{"compound": "aqueous [Al(H2PO2)(H2O)5]²⁺", "system": "octahedral, singlet, ligand bound by 1 O; ligand, in any protonation state: hypophosphite", "method": "ωB97M-V/SMD//B3LYP-D4 with 12 explicit outer waters", "total intrinsic atomic orbital charge on the outer waters [e]": 0.68}